DFT results

crystal	case	functional	remark	result
amorphous In-Ga-Zn-O (In:Ga:Zn = 5:1:6)	Zn atom (bonded to 4 O; 3.96 Å from the defect) at an O vacancy holding one H (charge +1; as H on metal; the missing O was bonded to 2 In and 2 Zn; nearest metals In at 1.8 Å, In at 2.1 Å, Zn at 2.4 Å, Zn at 2.7 Å and Zn at 2.9 Å)	LAK on r2SCAN geometries	such values missed their lab check; a learned potential made the glass; includes a lasting rearrangement of the glass	C_Q (e²qQ/h) of ⁶⁷Zn -9.1 MHz
V_O with H and F added, near the amorphous Al₂O₃/amorphous InGaZnO₄ interface	5.1 Å into the amorphous Al2O3 from interface 1	HISS	one site in one model; one charge is only metastable; the same calculation in HSE06 missed its lab check	ε(+2/+1) − E_VBM, a-InGaZnO₄ 6.46 eV; ε(+2/0) − E_VBM, a-InGaZnO₄ 4.20 eV
rutile germanium(IV) oxide	Hᵢ-V_Ge, charge -3, Cs symmetry, atom: the defect's H, with 1 O as neighbours	r2SCAN	-	highest single-atom vibrational wavenumber with all other atoms frozen 3272 1/cm; Einstein wavenumber along the intermediate principal axis (all other atoms fixed) 1162 1/cm; Einstein wavenumber along the softest principal axis (all other atoms fixed) 412 1/cm
amorphous In-Ga oxide (In:Ga = 1:5)	Ga atom (with a share of the trapped electrons; neighbours O at 1.87, 1.88 and 1.93 Å; nearest metal Ga at 2.41 Å; 3.5 Å from the defect) at interstitial H (charge -1; as a hydroxyl; nearest metals Ga at 2.3 Å, Ga at 2.5 Å, Ga at 2.6 Å, Ga at 2.7 Å and Ga at 2.9 Å)	r2SCAN	not checked against measurements; a learned potential made the glass; metals trap two of the electrons, and in HSE06 such forms are almost never as stable as charge +1; includes a lasting rearrangement of the glass; without the cell's charged background, about 0.2 eV higher per unit of positive charge; with the core hole its sign may differ	Ga 1s XPS binding energy shift (initial-state approximation) referenced to the mean of all Ga sites in the defect-free film -0.39 eV; initial-state Ga 1s core-level shift (CLS) from the same atom's binding energy in the pristine structure 0.09 eV